Simulation summary

At the r²SCAN+rVV10 level, a neutral missing Co atom in a sheet of CoPtSe4 (cobalt platinum selenide) (36-atom cell, chemical potentials of the pure elements) shows a formation energy of 2.2 eV. At the GAM level, a neutral In antisite on the Ga site (site 2 of 2) in InGa4AlSb6 (indium gallium aluminum antimonide) (No. 3) (24-atom cell, chemical potentials of the pure elements) (remark: doubtful: it includes the strain energy of another functional's geometry) shows a formation energy of 0.6 eV. At the DFT-r2SCAN level, a neutral missing Mg atom (next to 1 S and 3 Te) in Mg2STe6Zn5 (No. 160) (42-atom cell, chemical potentials of the pure elements) shows a formation energy of 4.0 eV. At the PET-OMAD-S (machine-learned potential) level, a neutral missing As atom in ordered GaAs0.25Sb0.75 (No. 115) (32-atom cell, chemical potentials of the pure elements) shows a formation energy of 2.7 eV. According to DFT-HSE06, a neutral Bi vacancy in SrGaBi (Pnma) (24-atom cell, from the pure elements) (remark: doubtful: it includes the strain energy of another functional's geometry) has a formation energy of 1.8 eV. According to rev-vdW-DF2, a neutral N antisite on the Zn site in V2ZnN (vanadium zinc nitride) (No. 194) (32-atom cell, chemical potentials of the pure elements) (remark: doubtful: it includes the strain energy of another functional's geometry) has a formation energy of 1.1 eV. According to DFT-PBEsol, a neutral Mn vacancy in Mg3MnN3 (P3) (42-atom cell, from the pure elements) (remark: doubtful) has a formation energy of 3.3 eV. According to DFT-r2SCAN, a neutral missing Mg atom in intermetallic CaMgIn (No. 157) (27-atom cell, chemical potentials of the pure elements) has a formation energy of 1.4 eV. At the DFT-HSE06 level, a neutral Ga antisite on the B site (site 1 of 2) in As2BGa (No. 42) (32-atom cell, chemical potentials of the pure elements) (remark: doubtful: it includes the strain energy of another functional's geometry) shows a formation energy of -0.7 eV. At the MACE-MPA-0 (machine-learned potential) level, a neutral Ti antisite on the Pd site in intermetallic TiNbPdZn (No. 99) (32-atom cell, chemical potentials of the pure elements) shows a formation energy of 1.5 eV. According to DFT-PBEsol, a neutral missing W atom (site 2 of 2) in TiNbW2N4 (titanium niobium tungsten nitride) (No. 38) (24-atom cell, chemical potentials of the pure elements) has a formation energy of 0.8 eV. At the DFT (LDA) level, a neutral missing S atom in PPdS (No. 198) (24-atom cell, chemical potentials of the pure elements) (remark: doubtful: it includes the strain energy of another functional's geometry) shows a formation energy of 2.7 eV. At the DFT-r2SCAN level, a neutral missing Ca atom in intermetallic CaLaRh4In2 (No. 187) (32-atom cell, chemical potentials of the pure elements) shows a formation energy of 3.6 eV. According to PET-OMat-S (machine-learned potential), a neutral Ag interstitial in Ba2Ag4BiAs3 (barium silver bismuth arsenide) (No. 115) (30-atom cell, chemical potentials of the pure elements) has a formation energy of 1.3 eV. At the SevenNet-l3i5 (machine-learned potential) level, a neutral O vacancy (site 2 of 2) in Sr3RuO6 (R-3) (40-atom cell, from the pure elements) shows a formation energy of 2.0 eV. At the DFT-HSE06 level, a neutral Te interstitial in ordered Sn0.4Ge0.6Te (No. 8) (40-atom cell, chemical potentials of the pure elements) (remark: doubtful: it includes the strain energy of another functional's geometry) shows a formation energy of 2.5 eV. At the DFT-PBEsol level, a neutral Ge-on-Rh antisite in YRhGe (Pnma) (24-atom cell, from the pure elements) shows a formation energy of 1.4 eV. According to DFT-HSE06, a neutral interstitial H atom in intermetallic MgHfRhGa (No. 216) (32-atom cell, chemical potentials of the pure elements) (remark: doubtful: it includes the strain energy of another functional's geometry) has a formation energy of -0.1 eV. According to r²SCAN+D3(BJ)-ATM, a neutral missing Mg atom in intermetallic MgSc2Ru4Al (No. 123) (32-atom cell, chemical potentials of the pure elements) has a formation energy of 3.5 eV. At the DFT (LDA) level, a neutral Ga antisite on the Tl site in LiTl2GaF6 (lithium thallium gallium fluoride) (No. 164) (30-atom cell, chemical potentials of the pure elements) (remark: doubtful: it includes the strain energy of another functional's geometry) shows a formation energy of 0.5 eV. According to DFT-PBEsol, a neutral missing Ti atom (14-fold site) in intermetallic ScTi4Rh5 (No. 123) (40-atom cell, chemical potentials of the pure elements) has a formation energy of 1.9 eV. At the PET-OMAD-S (machine-learned potential) level, a neutral missing Ti atom in intermetallic Ti2Rh9Cu (No. 123) (48-atom cell, chemical potentials of the pure elements) shows a formation energy of 4.8 eV. According to DFT-PBEsol, a neutral missing Sb atom in Cs2AuSb (cesium gold antimonide) (No. 63) (32-atom cell, chemical potentials of the pure elements) has a formation energy of 2.5 eV. At the DFT-r2SCAN level, a neutral O vacancy (3-fold site) in BiVO4 (Pnna) (48-atom cell, from the pure elements) shows a formation energy of 3.8 eV.